Calculations on the reaction Rh(hfac)* → Rh(CF3C(O)CC(CF3)O)* + H* on Rh(211) (hfac: hexafluoroacetylacetonate) with optB88-vdW//rev-vdW-DF2 (remark: the same calculation in rev-vdW-DF2 missed its lab check) yield an activation barrier relative to the adsorbed reactant of 1.15 eV. With r2SCAN+rVV10//rev-vdW-DF2, we obtain for the reaction Mo(N(CH3)2)4* → Mo(N(CH3)2)3* + N(CH3)2* on Mo(110) (remark: the same calculation in rev-vdW-DF2 missed its lab check) an activation barrier relative to the adsorbed reactant of 0.05 eV and an apparent activation barrier, referenced to the gas-phase reactant of -4.35 eV. Calculations on cyclo[C(C(C)(CH2))CHCHC(CH2)CHCH]_ad → cyclo[C(C(C)(CH))CHCHC(CH2)CHCH]_ad + H_ad on the (0001) surface of Ru with r2SCAN+rVV10//rev-vdW-DF2 (remark: the same calculation in rev-vdW-DF2 missed its lab check) yield an activation barrier relative to the adsorbed reactant of 0.68 eV. Calculations on C6* chain scission to 2 CCC* on Ir(111) (chain-C6: a chain of bare carbon atoms) with RPBE//rev-vdW-DF2 yield an activation barrier relative to the adsorbed reactant of 2.37 eV.